First-principles data

Within PW91, B1 cadmium(II) selenide (remark: doubtful) is found to have an electronic DOS in a window of about ±0.2 eV centered on the Fermi energy of 0.190 states/eV per atom.
Cr2PSi in #187 was studied in DFT-PBE, where its formation energy equals -0.37 eV per atom.
Cr2CN in #166 (ferromagnetically ordered) was studied in DFT-PBE, where its unit-cell parameter a equals 2.896 Å, its lattice constant c equals 14.31 Å, its volumetric mass density equals 6.229 g/cc and its mean nearest-neighbor separation equals 2.044 Å.
Within DFT-PBEsol, Pt6Ge2Si in #174 is found to have a softest optical mode frequency at q = 0 (negative if unstable) of -30.10 cm⁻¹.
FeB3N4 in #187 (1.5 GPa) was studied in vdW-DF-cx, where its cell volume per atom equals 9.4 Å3/atom.
Within PBE+SOC, TiMoN2 in #164 (10 GPa) (remark: doubtful) is found to have a mean magnitude of the group velocity on the Fermi surface of 3.511 10⁵ m/s.
CrAl3O6 in R3 was studied in DFT-PBEsol, where its highest spin moment of any atom equals 2.351 μB.
Within DFT-PBE, Mg3Pd3As4 in #215 (-0.8% uniaxial strain parallel to [111]) is found to have an electronic DOS in a window of about ±0.2 eV centered on the Fermi energy of 0.534 states/eV per atom.